{"formula": "C15H18O4", "sg": "P2_1, No. 4", "xc": "r2SCAN+rVV10", "V/N [Å^3/atom]": 8.8}
{"formula": "Cu4 Ru1 Y5", "sg": "P4/mmm, No. 123", "xc": "r²SCAN", "real permittivity ε′ at 633 nm": -3.0, "ε″(633 nm)": 12}